Simulation summary

| compound | symmetry | system | method | result |
|---|---|---|---|---|
| Y4CoNi2Ga | Pmm2 | - | HSEsol | electronic density of states near the Fermi level (within about 0.4 eV) 0.564 states/eV per atom |
| Pt7Cu | Fm-3m | substitutional iron impurity at the platinum site (next to 12 Pt), 1 in 28 | TM | electronic density of states near the Fermi level (within about 0.4 eV) 1.057 states/eV per atom; spin polarization near the Fermi level 0.50 %; largest single-site spin moment (m_max) 3.146 Bohr magnetons |
| MgCuSnS4 | Imma | - | DFT-HSE06 | electronic density of states near the Fermi level (within about 0.4 eV) 0.561 states/eV per atom |
| Ru5Rh3Pt2 | P3m1 | substitutional copper impurity at the rhodium site (site 3 of 3), 16.7% Cu | WC | electronic density of states near the Fermi level (within about 0.4 eV) 1.136 states/eV per atom |
| Mg4IrZn | I4/mcm | substitutional cobalt impurity at the iridium site, 1 in 8 | DFT-PBEsol | electronic density of states near the Fermi level (within about 0.4 eV) 0.426 states/eV per atom |
| ordered Hf1.5Ti0.5Pd | P4mm | - | SOGGA | electronic density of states near the Fermi level (within about 0.4 eV) 0.725 states/eV per atom |
| ordered Mg1.5Zn4.5Al | Immm | - | HSE12s | electronic density of states near the Fermi level (within about 0.4 eV) 0.261 states/eV per atom |
| Ta4Sn8Pt4PSe31 | P3m1 | - | r2SCAN+rVV10 | electronic density of states near the Fermi level (within about 0.4 eV) 0.247 states/eV per atom |